Simulation summary

According to DFT-r2SCAN, Mg<sub>2</sub>Cd<sub>3</sub>S<sub>4</sub>Te [R3m, no. 160] (remark: without LO-TO splitting) has a highest-frequency Γ mode without LO–TO splitting of 378 1/cm.